Calculated properties

SiHOC(CH3)(CHC(CH3)(O))* → SiOC(CH3)(CHC(CH3)(O))* + H* on Cu(111) by rev-vdW-DF2 -> transition-state Si–H bond length for the bond being broken 2.02 Å, ν‡ (magnitude of the imaginary frequency, fixed slab) 598 cm^-1, q_Bader(ads) at the TS -0.07 e, ZPE difference between transition state and initial state -0.10 eV
reaction Rh(acac)* → Rh(CH3C(O)CC(CH3)O)* + H* on Al/Rh-terminated RhAl(110), acac: acetylacetonate by RPBE//rev-vdW-DF2 (remark: this method puts whole depositions too far uphill) -> reaction energy with each species adsorbed separately -0.03 eV
clean (-111)-oriented monoclinic HfO2 surface, N atom (bonded to N and O) of intact adsorbed N2O, adsorbate coverage of 0.76 per nm² by r2SCAN ΔSCF on r2SCAN+rVV10 geometries (remark: not checked against measurements) -> initial-state part of the N 1s shift (relative to N bonded to N and O in gaseous N2O) 0.80 eV
the gas-phase dissociative ionization e⁻ + GaCl2(OtBu) → GaCl(OtBu) + Cl⁺ + 2 e⁻ by PBE0-D3(BJ)//ωB97X-D3(BJ) (remark: not checked against measurements) -> minimum energy thermochemically required for the reaction at 0 K 17.10 eV
gas-phase reaction Nb(N(CH3)2)5 → Nb(N(CH3)2)4 + N(CH3)2 by a collision-limit estimate on ωB97M-V//PBE0-D3(BJ) with Lindemann falloff (remark: not checked against measurements) -> upper-limit log10 k (k in s⁻¹) at 300 °C with 100 Pa of N2 as bath gas 1.8
Σ19 (331)[1-10] symmetric tilt grain boundary in rock-salt TaC by r2SCAN meta-GGA (remark: not checked against measurements) -> interfacial work of separation 4.93 J m-2
zinc-blende gallium(III) antimonide, molybdenum substituting for gallium (Mo_Ga) by r2SCAN+rVV10 -> d_min(Mo–Sb), q = +1 2.68 Å, magnitude of the Mo displacement from its lattice site for defect charge +1 0.16 Å, d_min(Mo–Sb), q = 0 2.68 Å, magnitude of the Mo displacement from its lattice site for defect charge 0 0.04 Å
MoS2 (2H polytype, P63/mmc) containing 3.7×10²⁰ Ta atoms per cm³ on 2% of its Mo lattice sites, ordered uncharged dopants in a bulk layered crystal, r2SCAN+rVV10-optimized lattice of the undoped material, spin-orbit effects ignored by r2SCAN on r2SCAN+rVV10 geometries (remark: not checked against measurements) -> distance of EF below the VB edge (undoped host, equal number of holes, jellium countercharge) 0.240 eV
F on O's site in amorphous InGaZnO4, mean over 3 sites with 2 In + 1 Ga + 1 Zn around the replaced O by HSE06 hybrid DFT (remark: a learned potential made the glass; not checked against measurements; some sites trap no further electrons; some of its traps are shallow in r2SCAN, and may ionise in a larger cell) -> (1−/1+) transition level below the conduction band -0.68 eV
rutile stannic oxide (space group P42/mnm, #136), nitrogen substituting for oxygen (N_O), charge 0, spin 1/2, about C2v symmetry, nucleus: O with 3 Sn at 2.06 to 2.07 Å, 2.93 Å from the atom with the most spin, mean of 4 alike, the lower in isotropic coupling's size of 2 such by r2SCAN on HSE06 geometries (remark: in a test radical the isotropic part was over 25% off the all-electron value) -> ¹⁷O hyperfine coupling (Axx + Ayy + Azz)/3 -0.33 MHz, ¹⁷O anisotropic HFCC A_aniso (A∥ = A_iso + 2A_aniso) -1.88 MHz
clean molybdenum (110) surface, bis(acetylacetonato)dioxomolybdenum adsorbed on a full inhibitor layer of acetic acid (bound by AcOH → C2H3O* + O* + ½ H2; 3.9 per nm²), 1.54 nm² of surface per supercell by r2SCAN+rVV10 (remark: not checked against measurements) -> adsorption energy of the intact molecule, negative when bound -3.22 eV
Ta(C2H5)I4* → TaI4* + C2H5* on Al-terminated Al3Ta(110) by harmonic transition-state theory on rev-vdW-DF2 (remark: this method missed its lab check on barriers) -> 200 °C forward rate constant, log10(k/s⁻¹) 9.4, 300 °C forward rate constant, log10(k/s⁻¹) 10.0, 400 °C forward rate constant, log10(k/s⁻¹) 10.4, log10(k_rev/s⁻¹) at 300 °C, per site at unit coverages 0.0
β-molybdenum digermanide (space group I4/mmm, #139), geometry optimized at the r²SCAN level by r2SCAN + Boltzmann transport with a constant relaxation time (remark: this method missed its lab check on Hall coefficients for a constant mean free path; the mean Hall coefficient's sign depends on the scattering that is assumed) -> low-field ordinary Hall constant at 295 K for a field applied along the a direction (positive if hole-like) -7.38 ×10⁻¹⁰ m³/C, initial slope dρ_H/dB of the ordinary Hall resistivity at 295 K for B ∥ c (negative if electron-like) 56.2 ×10⁻¹⁰ m³/C, orientationally averaged weak-field ordinary Hall coefficient at 295 K 13.8 ×10⁻¹⁰ m³/C
hydrogenated amorphous silicon carbonitride (SiCN:H) with 39% H (modelled as Si36N22C28H54), reaction Si-C + NH3 → Si-NH2 + H-C of one molecule with one Si-C bond, at one 1.96 Å bond picked for a low transition state, with the attacked Si bonded to 1 N and 3 C, and the leaving C to 1 H and 3 Si at angles of 102°, 111° and 121° to the bond by r2SCAN on r2SCAN+rVV10 geometries (remark: the same calculation in r2SCAN+rVV10 missed its lab check on reaction energies; the glass is a bond-switching model) -> overall reaction energy from the free gas molecule and guest-free glass to the product (negative if downhill) -0.63 eV
a free-standing (-201) film of 2 cation layers cut from β (C2/m) Ga2O3, indexed on a 12.2 × 3.0 × 5.8 Å cell, bare by LDA on r2SCAN+rVV10 geometries (remark: not checked against measurements; the film left that phase as it relaxed, and what it became depends on the search) -> slab energy in excess of the bulk crystal divided by the total area of both surfaces 0.923 J m-2, energy relative to the bulk β (C2/m) phase 645.6 meV per cation, absolute difference in E_vac between the top and bottom surfaces 1.17 eV
reaction SbH2(NH2)(g) + e⁻ → SbH(NH2)⁺(g) + H(g) + 2e⁻ by CCSD(T)//ωB97X-D3(BJ) (remark: not checked against measurements) -> minimum energy thermochemically required for the reaction at 0 K 9.89 eV
CuAl2 (space group I4/mcm), He migration by the interstitial mechanism by PBEsol on rescaled r2SCAN geometries (remark: not checked against measurements) -> migration barrier for 3D diffusion without ZPE correction 0.94 eV, Em for 3D diffusion (incl. r2SCAN ZPE) 0.93 eV
Pca2₁ Hf0.5Zr0.5O2, (011) film, +1% biaxial strain, one Hf16Zr16O64 SQS by DFT-LDA (remark: not checked against measurements) -> mean static dielectric constant at fixed strain 23.6, out-of-plane static relative permittivity of the film, strain-clamped 24.6, mean optical dielectric constant 5.33, ε11^S (static, a = long axis) 20.9, static relative permittivity εr along the b axis at constant strain 25.8, clamped static relative permittivity along the polar axis c 24.1
dissociation of gaseous SnF2(OH)2 into SnF2(OH) and OH by r2SCAN-D4//ωB97X-D3(BJ) (remark: not checked against measurements) -> bond dissociation energy at 0 K 3.50 eV
Mo3Al (space group Pm-3n), F trapped at a vacancy of Al, F next to 5 Mo by r2SCAN meta-GGA -> d_min(F-Mo) 2.16 Å, F–vacancy distance (vacancy on the nearest ideal Al site) 0.89 Å
low quartz (silicon dioxide), zirconium substituting for silicon (Zr_Si) by G0W0 from r2SCAN + r2SCAN relaxation energies (remark: less sure for a partly filled d or f shell; the carriers may be the host's own; the host's gap may be too narrow; not converged with the cell's size; not checked against measurements) -> (2−/0) transition level above the valence band 8.50 eV
gaseous In(OAc), name: (acetato)indium by ωB97M-V//ωB97X-D3(BJ) -> energy of the relaxed cation relative to the cation at the neutral geometry -0.20 eV, E(anion, optimized) − E(anion, neutral geometry) -0.05 eV
shorted metal-ferroelectric-metal structure of Pca2_1 Hf0.5Zr0.5O2(001) with Ti-terminated TiN(111) as top and bottom electrodes, 8 cation planes thick, ordered alloy, rock-salt TiN strained to fit the film, abrupt single-domain model, polarization counted from cubic fluorite, with 1/6 O removed for each outermost cation at its top interface, polarized away from the top interface by PBEsol with a finer k-mesh on r2SCAN+rVV10 geometries (remark: the same calculation in HSE06 missed its lab check; the film became distorted at an interface) -> electron barrier height for polarization directed away from the interface 0.68 eV, electron SBH at the interface on the head side of the polarization vector 0.43 eV, p-type Schottky barrier with polarisation pointing away from the interface 3.33 eV, EF − EV at the interface that the polarisation points towards 3.57 eV
gas-phase dissociative electron attachment e⁻ + Sc(vinyl)Cl2 → Sc(vinyl)Cl⁻ + Cl by r2SCAN-D4//ωB97X-D3(BJ) (remark: not checked against measurements) -> minimum energy thermochemically required for the reaction at 0 K 4.41 eV